Simulation summary

Formula; Symmetry; System; Functional; Result
gadolinium silver telluride (GdAgTe2); P-421m, tetragonal; temperature: 300; Boltzmann equation in r2SCAN; "mean width of the phonons, as a share of their frequency, in r2SCAN at 300 K 6.0 %; share of the lattice thermal conductivity that is tunnelling between modes at 300 K by the Boltzmann equation in r2SCAN 15.78 %"
KCO2N5; P21/c, monoclinic; -; HSE06 with spin-orbit coupling; calculated band gap 4.21 eV
copper magnesium tin telluride (Cu2MgSnTe4); I-42m, tetragonal; temperature: 600, carriers: holes, doping: 19; r2SCAN; "mobility of holes at 600 K by AMSET along the second-best axis 82 cm²/(V s); share of polar phonons in the pure crystal's scattering of holes at 600 K 87 %; rate at which polar phonons scatter holes in the pure crystal at 600 K 32.7 per ps; mobility with 10¹⁹ holes per cm³ at 600 K by AMSET 62 cm²/(V s); conductivity with 10¹⁹ holes per cm³ at 600 K by AMSET 112 S/cm; peak power factor with holes at 600 K by AMSET along the best axis 27.3 μW/(cm K²)"
platinum disulfide (PtS2); R-3m, rhombohedral; -; PBEsol, with the gap widened to HSE06's; "electronic permittivity with the gap widened to HSE06's 10.2; static permittivity with the gap widened to HSE06's 10.9"
cobalt telluride (Co3Te8); R-3, rhombohedral; -; r2SCAN+rVV10; formation energy -0.13 eV/atom
barium yttrium aluminum telluride (Ba2YAlTe5); Cmc21, orthorhombic; (112)-oriented surface; r2SCAN; surface energy 0.47 J/m2
Sr-Rh-Zn compound Sr2Rh3Zn; R-3m, rhombohedral; -; r2SCAN, from the Fermi surface; mean plasma frequency 3.08 eV
TiTa2Mo; Immm; -; r2SCAN; "root-mean-square Fermi velocity 4.57 10⁵ m/s; plasma frequency along a 6.88 eV; plasma frequency along b 5.35 eV; plasma frequency along c 4.51 eV"
Ca2NiTeO6; P21/c, monoclinic; (010)-oriented surface; r2SCAN+U; surface energy 1.37 J/m2
Cu3TaSe2S2; Cmm2, orthorhombic; -; HSE06; calculated least direct gap 3.14 eV
Y-Co-Al compound Y12Co6Al; Im-3, cubic; -; r2SCAN; "shear modulus 32 GPa; Young's modulus 80 GPa"
B2 SmRh; -; -; r2SCAN; formation energy -0.77 eV/atom
barium lanthanum oxide (BaLa2O4); Fd-3m, cubic; -; r2SCAN; "lattice thermal conductivity along a at 300 K by the Boltzmann equation in r2SCAN 7.05 W/(m K); lattice thermal conductivity along b at 300 K by the Boltzmann equation in r2SCAN 7.05 W/(m K); lattice thermal conductivity along c at 300 K by the Boltzmann equation in r2SCAN 7.05 W/(m K); free path beyond which half of the heat is carried at 300 K by the Boltzmann equation in r2SCAN 102.1 nm; mean lattice thermal conductivity with one isotope of each element at 300 K by the Boltzmann equation in r2SCAN 7.07 W/(m K); share of the heat-carrying phonons' scattering that is by four-phonon collisions at 300 K by the Boltzmann equation in r2SCAN 3.8 %"
Hf4AlSi; I422; -; r2SCAN+rVV10; formation energy -0.56 eV/atom
cotunnite-type calcium hydride; -; (001)-oriented surface; r2SCAN+rVV10; surface energy 0.81 J/m2
calcium zinc oxide (Ca4ZnO5); I4, tetragonal; -; HSE06; "complexity factor of the holes in HSE06 9.3; hole mass in HSE06, in the lightest direction 1.43 mₑ; hole mass in HSE06, in the heaviest direction 5.49 mₑ; least vertical distance from the holes' band to the next, near its edge, in HSE06 0.00 eV; assured complexity factor of the holes in HSE06 3.8; assured density-of-states mass of the holes in HSE06 7.05 mₑ"
W2O3I4; C2/m, monoclinic; -; r2SCAN+rVV10; volume 25.8 Å³/atom
manganese iron silicide (Mn3Fe2Si3); P63/mcm, hexagonal; -; r2SCAN+DMFT at 600 K with a fixed double counting, paramagnetic, from the conductivity under 0.5 eV; plasma energy of the conductivity under 0.5 eV by DMFT 3.45 eV
calcium oxide (CaO); -; -; r2SCAN; lattice thermal conductivity in its best direction at 300 K by the Boltzmann equation in r2SCAN 28.28 W/(m K)
YRhGa3Ge; I4mm; -; r2SCAN; "shear modulus 45 GPa; Young's modulus 116 GPa"
AgGaSeS; Cc, monoclinic; -; strained cells' levels (r2SCAN, without spin-orbit coupling); electrons' deformation potential 5.8 eV
SrCa2O3; P-3m1; temperature: 300, mass of: Sr, mass: 40.1; Boltzmann equation in the hybrid HSE06, with Sr's mass set to 40.1; "mean lattice thermal conductivity at 300 K by the Boltzmann equation in HSE06, with one element's mass changed 13.95 W/(m K); lattice thermal conductivity in its best direction at 300 K by the Boltzmann equation in HSE06, with one element's mass changed 15.17 W/(m K); lattice thermal conductivity in its worst direction at 300 K by the Boltzmann equation in HSE06, with one element's mass changed 13.33 W/(m K); ratio of the best direction's lattice thermal conductivity to the worst's at 300 K by the Boltzmann equation in HSE06, with one element's mass changed 1.14; mean lattice thermal conductivity with one isotope of each element at 300 K by the Boltzmann equation in HSE06, with one element's mass changed 14.19 W/(m K); mean width of the phonons, as a share of their frequency, at 300 K by the Boltzmann equation in HSE06, with one element's mass changed 1.95 %"
strontium copper oxide (Sr2Cu3O5); Cmmm, orthorhombic; -; r2SCAN+U; "largest atomic moment 0.58 μB; magnetisation 0.00 T; lead of parallel spins over the best other order -148 meV per magnetic atom"
SrHgBr4; I41/a; -; HSE06; calculated least direct gap 3.26 eV